compound	system	method	remark	result
an adlayer of MoCp on Mo(111)	1.55 nm² cell	optB88-vdW//rev-vdW-DF2	not checked against measurements; at best metastable in rev-vdW-DF2; a forced packing, past saturation	average formation energy per adsorbate with respect to solid Mo, CH4 gas and H2 gas, 5.8 adsorbates/nm² 5.65 eV
otherwise H-covered Si(110)	reaction SiH3* → SiH* + H2(g) (elimination from an adsorbed fragment; the group's H leaves with one of its own H atoms) at two bonded surface atoms (Ge-SiH3 and Ge-H), 1.25 nm² cell	transition-state theory on ωB97M-V//r2SCAN+rVV10 with a CCSD(T) cluster correction	not checked against measurements	lg(k/s⁻¹) at 400 °C -3.3; lg(k/s⁻¹) at 600 °C 0.6; lg(k/s⁻¹) at 800 °C 3.0; lg(k/s⁻¹) at 1000 °C 4.7
*CH3N(CH2)CH3 → *N(CH3)2 + *CH2 on the Al-terminated (110) facet of Al3Ta	-	RPBE//rev-vdW-DF2	-	intrinsic activation energy of the surface step, from the adsorbed reactant 1.53 eV
bare RuAl (110) substrate	surface Ru atom (bonded to 6 Al and 4 Ru, and to F of the adsorbate; level with the adsorbate-free surface's top heavy atom) beside reacted ClF3 (split into Cl (on Al and Ru), F (on Al and Ru) and 2 × F (on Al)), at a coverage of 1.00/nm²	RPBE ΔSCF on r2SCAN+rVV10 geometries	its lab check passed, but had no case like this; other products may be lower	ΔBE(Ru 3d5/2) vs. the substrate peak -0.19 eV